LDA on rescaled PBEsol geometries predicts that the A step (close-packed, with a square microfacet) on the (111) surface of cobalt (space group Fm-3m) (no reconstruction, monolayer-high, from the (112) vicinal surface with 5.7 Å wide terraces) (remark: the same calculation in r2SCAN+rVV10 missed its lab check) has a step formation energy E_step per unit cell along the step of 559 meV and a step energy per unit length of 230.7 meV/Å. r2SCAN+rVV10 with PBEsol's Born charges and ε∞ gives the perovskite compound RbNbO3 (stress-free, space group Amm2, pseudocubic axes a ≤ b ≤ c, single domain at 0 K and fixed strain) (remark: this method missed its lab check; the perovskite cell is probably only metastable; a very soft mode makes the permittivity uncertain along one axis; the soft mode is very sensitive to the pseudopotentials; the cell is polar, so this may be a frozen ferroelectric's response; one mode may be slightly unstable) a smallest principal value of the zero-frequency dielectric tensor of 12.9, a middle eigenvalue of ε_static of 18.9 and a largest principal static dielectric constant of 1200. r2SCAN predicts that ruthenium monosilicide (space group Pm-3m) ((110)[001] shear at a constant hydrostatic pressure of 4 GPa, other stress components relaxed, stress and strain relative to the hydrostatic state) (remark: past the first instability in r2SCAN) has a change in volume when sheared to 35% strain of 7.1 %. PBEsol on r2SCAN geometries predicts that Mn_i diffusion in tungsten (space group Pm-3n) (remark: not checked against measurements; activation energies built on it missed their lab check) has a barrier to long-range 3D migration of 0.83 eV. optB88-vdW//rev-vdW-DF2 gives the Langmuir–Hinshelwood reaction of Ta(CH3O)3(NH)* with H* yielding Ta(CH3O)2(NH)* and CH3OH* on N-terminated epsilon-TaN(10-11) (remark: this method puts whole depositions too far uphill) a reaction energy relative to isolated adsorbed species, without coadsorbate interactions of 0.92 eV. B3LYP-D4/C-PCM with no outer waters gives the water-solvated [Te(C4H4O6)(OH)2] complex (seesaw, singlet, ligand bound by 1 alcohol O and 1 carboxyl O, protonated at alcohol O and carboxyl O; ligand, in any protonation state: L-tartrate) a Te–O (ligand alcohol) bond distance of 1.977 Å, a distance from the Te center to the coordinated carboxyl oxygen of 2.212 Å, a length of the shortest Te–OH bond of 1.975 Å and a longest Te–OH bond length of 1.988 Å. transition-state theory on r2SCAN+rVV10 gives the reaction Si-O + H2 → Si-H + H-O of one molecule with one Si-O bond in amorphous SiOₓ with x = 1.75 (modelled as Si40O70) (at one 1.65 Å bond picked for a low transition state, with the attacked Si bonded to 2 O and 2 Si, and the leaving O to 2 Si at an angle of 146° to the bond) (remark: not checked against measurements; the glass is a bond-switching model; no tunnelling or back reaction) a log10 of the attempt frequency in s⁻¹ at 25 °C, including the zero-point energy factor of 10.0, a log10 rate coefficient (s⁻¹, molecule already at the bond, 400 °C) of -4.4, a log10 of the reaction rate per bond in s⁻¹ at 400 °C, in equilibrium with the gas at 1 bar of -7.3, a log10 of the attempt frequency in s⁻¹ at 400 °C, including the zero-point energy factor of 9.8, a log10 rate coefficient (s⁻¹, molecule already at the bond, 900 °C) of 1.5 and a log10 of the reaction rate per bond in s⁻¹ at 900 °C, in equilibrium with the gas at 1 bar of -1.3. r2SCAN+rVV10 on rescaled PBEsol geometries gives the A step (close-packed, with a square microfacet) on the N-ended (111) surface of titanium nitride (space group Fm-3m) ((223) vicinal model, 12.0 Å terrace width, non-reconstructed one-layer step, energetically preferred edge termination in PBEsol halfway between the chemical potential limits, 3-coordinate N as its lowest-coordinated atom, nitrogen deficiency of 0.33 atoms per edge repeat referenced to crystal and terraces) (remark: this method missed its lab check; a single point with large forces left, so relaxing it would change the energy; the unreconstructed terrace may be unstable against steps) a step formation energy per period in the N-rich limit (μ_N of pure N) of -6 meV. binary-encounter-Bethe (BEB) theory on G0W0 levels//ωB97X-D3(BJ) predicts that gaseous SiH2F2 (name: difluorosilane) (remark: this method missed its lab check) has a peak total electron-impact ionisation cross-section of 5.45 Å². r2SCAN+rVV10 predicts that a bilayer of MoSiGeN4 (N-Ge-N-Mo-N-Si-N from the bottom) on MoSiGeN4 (N-Si-N-Mo-N-Ge-N from the bottom) in AbBcBbA BaAcAaB stacking (sites labeled bottom to top, uppercase for anions and lowercase for cations) (remark: not checked against measurements) has an energy of the valence band top at the Gamma point measured from the vacuum level above of -5.156 eV, a VBM weight on layer 1 from the bottom of 50 %, a VBM weight on layer 2 from the bottom of 50 %, a conduction band edge at K with respect to the vacuum level above the slab of -3.806 eV, a layer-resolved CBM weight (layer 1, numbered bottom to top) of 50 % and a layer-resolved CBM weight (layer 2, numbered bottom to top) of 50 %. r2SCAN on HSE06 geometries predicts that Ca replacing Al complexed with Ge replacing Al (Ca_Al–Ge_Al) in sapphire (alumina) (charge -1, spin 1/2, about C3 symmetry, nucleus: Al with 6 O at 1.82 to 1.99 Å, 2.83 Å from the atom with the most spin, mean of 3 alike) (remark: this charge is never the stable one) has a quadrupole coupling constant CQ(²⁷Al) of 3.43 MHz and a Voronoi atomic spin population ρ of -0.001 electrons. r2SCAN gives an In atom (bonded to 6 O; 2.63 Å from the defect) at interstitial H (charge +1; as a hydroxyl; nearest metals Ga at 2.4 Å, In at 2.6 Å, Ga at 2.7 Å, In at 2.7 Å and Ga at 2.8 Å) in In-Ga-O in the amorphous phase (In:Ga at. ratio 2:1) (remark: not checked against measurements; a learned potential made the glass; without the cell's charged background, about 0.2 eV higher per unit of positive charge; with the core hole its sign may differ) a ΔEB(In 1s, initial state) with respect to the pristine-film In average of 0.30 eV and a defect-induced initial-state shift in the In 1s binding energy of the same atom of 0.04 eV.